DFT results

compound  system  functional  remark  relative Gibbs energy ΔG of INT2 (bond cleaved, incoming group bound to the central atom, 25 °C, separated reactants as zero) [kJ mol⁻¹]
Ge-Ge bond cleavage by F⁻ in the germanium cluster model GeH(GeH3)F-GeH3 in water  3 added explicit waters, c(etchant) = 1 mol/L, along the associative path  PBE0-D3(BJ)/SMD//B3LYP-D4  this method missed its lab check; a structure keeps a stray imaginary mode  127.5